Simulation summary

FeSi-type AlPt, point defect Ge_Al, 1 out of 16 by r2SCAN+SOC → substitution energy E_sub 1.72 eV
AlGaScN3 [#186], point defect C_N (next to 3 Al and 1 Sc), 1 out of 18 by HSE06 hybrid DFT (remark: doubtful: it includes the strain energy of another functional's geometry) → substitution energy E_sub 4.00 eV